Li3AlGa2O6 [C2/m], (100) surface, 8.4 Å film; GGA-PBEsol; mean distance to the nearest neighbour 1.854 Å; distance between the film's outermost nuclei 7.109 Å; shortest distance between two atoms 1.760 Å